According to HSE06 + Boltzmann transport with a constant relaxation time, intermetallic LaIrIn5 (space group P4/mmm) (at the r2SCAN equilibrium geometry) (remark: the same calculation in r2SCAN missed its lab check on Hall coefficients for a constant mean free path) has an ordinary Hall coefficient R_0 at 295 K in a weak field parallel to a (negative for electron-like carriers) of 1.18 ×10⁻¹⁰ m³/C, a low-field ordinary Hall coefficient R_H at 295 K for B ∥ c of -4.36 ×10⁻¹⁰ m³/C and a direction-averaged ordinary low-field Hall coefficient R_H at 295 K (negative for electrons) of -0.667 ×10⁻¹⁰ m³/C. According to r2SCAN + SOC + Boltzmann transport with a constant mean free path, intermetallic Ni2CuSn (space group Fm-3m) (at the r2SCAN equilibrium geometry) (remark: the same calculation in r2SCAN missed its lab check; the lattice has imaginary phonons at 295 K in one or more functionals) has an ordinary Hall coefficient R_0 in the weak-field limit at 295 K (negative for electron-like carriers) of 0.087 ×10⁻¹⁰ m³/C. At the PBEsol + Boltzmann transport with a constant mean free path level, GaNb4S8 (gallium niobium sulfide) (space group F-43m) (at the r2SCAN equilibrium geometry) (remark: the same calculation in r2SCAN missed its lab check) shows an ordinary Hall coefficient R_0 in the weak-field limit at 295 K (negative for electron-like carriers) of -9.39 ×10⁻¹⁰ m³/C. According to PBEsol + Boltzmann transport with a constant mean free path, intermetallic LiIr3 (space group Imm2) (geometry optimized at the r²SCAN level, axis convention a < c < b) (remark: the same calculation in r2SCAN missed its lab check) has an ordinary Hall coefficient R_0 at 295 K in a weak field parallel to a (negative for electron-like carriers) of 1.73 ×10⁻¹⁰ m³/C, an ordinary R_H (B ∥ b, B → 0, 295 K) of 0.563 ×10⁻¹⁰ m³/C, a low-field ordinary Hall coefficient R_H at 295 K for B ∥ c of 1.93 ×10⁻¹⁰ m³/C and a direction-averaged ordinary low-field Hall coefficient R_H at 295 K (negative for electrons) of 1.41 ×10⁻¹⁰ m³/C. At the r2SCAN + Boltzmann transport with a constant relaxation time level, intermetallic Pd3Bi (space group Pmma) (r²SCAN geometry, cell setting with c < b < a) (remark: this method missed its lab check on Hall coefficients for a constant mean free path; a component's sign depends on the scattering that is assumed) shows an ordinary Hall coefficient R_0 at 295 K in a weak field parallel to a (negative for electron-like carriers) of 0.619 ×10⁻¹⁰ m³/C, an ordinary R_H (B ∥ b, B → 0, 295 K) of -7.11 ×10⁻¹⁰ m³/C, a low-field ordinary Hall coefficient R_H at 295 K for B ∥ c of -0.758 ×10⁻¹⁰ m³/C and a direction-averaged ordinary low-field Hall coefficient R_H at 295 K (negative for electrons) of -2.42 ×10⁻¹⁰ m³/C. At the HSE06 + Boltzmann transport with a constant relaxation time level, C14 Laves phase ScRe2 (at the r2SCAN equilibrium geometry) (remark: the same calculation in r2SCAN missed its lab check on Hall coefficients for a constant mean free path; the mean Hall coefficient's sign depends on the scattering that is assumed) shows an ordinary Hall coefficient R_0 at 295 K in a weak field parallel to a (negative for electron-like carriers) of -1.04 ×10⁻¹⁰ m³/C, a low-field ordinary Hall coefficient R_H at 295 K for B ∥ c of 5.55 ×10⁻¹⁰ m³/C and a direction-averaged ordinary low-field Hall coefficient R_H at 295 K (negative for electrons) of 1.16 ×10⁻¹⁰ m³/C. According to LAK + Boltzmann transport with a constant mean free path, intermetallic Hf2Cd (space group I4/mmm) (at the r2SCAN equilibrium geometry) (remark: the same calculation in r2SCAN missed its lab check; a component's sign depends on the scattering that is assumed) has an ordinary Hall coefficient R_0 at 295 K in a weak field parallel to a (negative for electron-like carriers) of 10.5 ×10⁻¹⁰ m³/C, a low-field ordinary Hall coefficient R_H at 295 K for B ∥ c of -3.32 ×10⁻¹⁰ m³/C and a direction-averaged ordinary low-field Hall coefficient R_H at 295 K (negative for electrons) of 5.92 ×10⁻¹⁰ m³/C. At the LAK + Boltzmann transport with a constant mean free path level, HfVP (hafnium vanadium phosphide) (space group Pnma) (r²SCAN meta-GGA geometry, axes labelled c, a, b from longest to shortest) (remark: the same calculation in r2SCAN missed its lab check; a component's sign depends on the scattering that is assumed) shows an ordinary Hall coefficient R_0 at 295 K in a weak field parallel to a (negative for electron-like carriers) of 1.14 ×10⁻¹⁰ m³/C, an ordinary R_H (B ∥ b, B → 0, 295 K) of 2.35 ×10⁻¹⁰ m³/C, a low-field ordinary Hall coefficient R_H at 295 K for B ∥ c of -5.32 ×10⁻¹⁰ m³/C and a direction-averaged ordinary low-field Hall coefficient R_H at 295 K (negative for electrons) of -0.612 ×10⁻¹⁰ m³/C.